Computed values

We ran r²SCAN+DMFT at 600 K on orthorhombic TiVO₄ [Amm2, #38] (double counting: following, bands: r2scan, kelvin: 600) and found that its magnetic-ion contribution to the states at the poorer edge of that gap is 76 %.
We ran PBEsol+DMFT at 600 K on K2NiF4-type Ba₂RuO₄ and found that its magnetic-ion contribution to the states at the poorer edge of that gap is 0.00 %.